CdMgSeTe (space group P3m1, #156) by PBEsol -> lowest optical-branch frequency at the BZ center (negative for an imaginary mode) 35.08 cm^-1
InAuSe<sub>2</sub>, two-dimensional crystal by PET-OMAD-S (machine-learned potential) -> lowest optical-branch frequency at the BZ center (negative for an imaginary mode) 20.21 cm^-1
zinc-blende GaAs (space group F-43m), +2% biaxial strain in the (001) plane, other dimensions held by SevenNet-0 (machine-learned potential) -> lowest optical-branch frequency at the BZ center (negative for an imaginary mode) 207.1 cm^-1
PtS (space group P4<sub>2</sub>/mmc, #131) by SevenNet-0 (machine-learned potential) -> lowest optical-branch frequency at the BZ center (negative for an imaginary mode) 69.86 cm^-1
BeF2 (space group Fm-3m) by PBE -> lowest optical-branch frequency at the BZ center (negative for an imaginary mode) -344.8 cm^-1, average high-frequency dielectric constant 2.540, orientationally averaged refractive index in the long-wavelength limit 1.594, optical birefringence (extraordinary minus ordinary) 0.000 [expt.: BeF2 (phase not stated): refractive index 1.33 (at 590 nm)]
Si<sub>3</sub>C<sub>2</sub>Ge (space group I-4m2, #119) by PET-MAD-S 1.6 (machine-learned potential) -> lowest optical-branch frequency at the BZ center (negative for an imaginary mode) 198.1 cm^-1
PbCaS<sub>2</sub> (space group P4/mmm, #123), on the lattice of CaPbSe2 by PBE -> lowest optical-branch frequency at the BZ center (negative for an imaginary mode) -31.73 cm^-1
In<sub>3</sub>P<sub>2</sub>Sb (space group P3m1, #156) by revPBE+D3(BJ) -> lowest optical-branch frequency at the BZ center (negative for an imaginary mode) 30.57 cm^-1